Simulation summary

[DFT-r2SCAN] ZnSnTeO6 [P321, #150]: calculated minimum direct band gap with spin-orbit coupling = 2.29 eV